GGA-PBEsol gives AgGaTeSe (Pm) an electronic density of states near the Fermi level (within about 0.2 eV) of 0.383 states/eV per atom. GGA-PBEsol predicts that AgCuPdSn (Pm) (biaxially strained by +1.2% in the (100) plane) has an electronic density of states near the Fermi level (within about 0.2 eV) of 0.362 states/eV per atom, a strain energy Es of 2.011 meV/atom and a mean in-plane stress (negative in compression) of 1.690 GPa.